AuNi9Si2 [P4/mmm, tetragonal] by SevenNet-l3i5 (machine-learned potential) -> bulk modulus B0 200 GPa
Rh2NiZr [Pmmm, orthorhombic] by PET-OMat-S (machine-learned potential) -> bulk modulus B0 193 GPa
CrCu7 [Fm-3m] by PBEsol -> bulk modulus B0 158 GPa
Ca2SSe [I-42d, tetragonal] by PBEsol -> bulk modulus B0 38 GPa
PtSr2 [R-3m, rhombohedral] by SevenNet-l3i5 (machine-learned potential) -> bulk modulus B0 15 GPa
Fe5ZrSc4 [P4/mmm, tetragonal], 6 GPa by PET-OMat-S (machine-learned potential) -> bulk modulus B0 157 GPa
MnIrCoGe [F-43m] by r²SCAN -> bulk modulus B0 215 GPa
HgAuTa4C2 [P-6m2, hexagonal] by PET-OMAD-S (machine-learned potential) -> bulk modulus B0 197 GPa
GeCO4 [I-4, tetragonal] by vdW-DF2 -> bulk modulus B0 61 GPa
Al2PtRh [Fm-3m, cubic], at the lattice parameters of RhNiAl2 by MACE-MPA-0 (machine-learned potential) -> bulk modulus B0 296 GPa
Cd2Pt2Mg3 [R-3m, rhombohedral] by HSE06 -> bulk modulus B0 83 GPa
Ag2ZnSnS2Te2 [P1] by MACE-MPA-0 (machine-learned potential) -> bulk modulus B0 33 GPa
BaZn2Si [P63/mmc] by PET-MAD-S 1.6 (machine-learned potential) -> bulk modulus B0 49 GPa
Al5Ru2Co2Rh [P4/mmm, tetragonal] by PBEsol -> bulk modulus B0 206 GPa
ThCr2Si2-type Co2NpSi2 by MACE-MPA-0 (machine-learned potential) (remark: not the ground state) -> bulk modulus B0 112 GPa
Ga3Al3P2As4 [P3m1, trigonal] by GFN1-xTB (tight binding) -> bulk modulus B0 61 GPa
Ru7Al3 [C2/m] by PBEsol -> bulk modulus B0 256 GPa
Co3Nb4 [P6/mmm, hexagonal] by PET-OMat-S (machine-learned potential) -> bulk modulus B0 187 GPa
IrY6O12 [R-3, rhombohedral] by MACE-MPA-0 (machine-learned potential) -> bulk modulus B0 141 GPa
CdCu2SiSe4 [I-42m, tetragonal] by SevenNet-0 (machine-learned potential) -> bulk modulus B0 58 GPa
Sn2FeZr4Hf2 [Amm2, orthorhombic] by PBEsol -> bulk modulus B0 120 GPa
FeTi2N [R-3m, rhombohedral] by PBEsol -> bulk modulus B0 190 GPa
SnGe12Pb3 [Pm, monoclinic] by PET-OMat-S (machine-learned potential) -> bulk modulus B0 47 GPa
RuNi3Nb8 [C2/m, monoclinic] by MACE-MPA-0 (machine-learned potential) -> bulk modulus B0 196 GPa
CdRb2GeTe4 [I-42m, tetragonal] by MACE-MPA-0 (machine-learned potential) -> bulk modulus B0 13 GPa
Mg2MnPN4 [Fmm2] by r²SCAN -> bulk modulus B0 164 GPa
Ru2Co5 [R-3m] by SevenNet-0 (machine-learned potential) -> bulk modulus B0 281 GPa
AlGaSe2 [P-6m2, hexagonal] by rev-vdW-DF2 -> bulk modulus B0 30 GPa
Y3Te2Se2 [C2/m] by r²SCAN -> bulk modulus B0 48 GPa
GaFeNi2N [P4/mmm, tetragonal] by r²SCAN -> bulk modulus B0 199 GPa
AlCoRuV [P4mm, tetragonal] by PBEsol -> bulk modulus B0 224 GPa
YCaNa3Te4 [P-43m, cubic] by PBEsol -> bulk modulus B0 28 GPa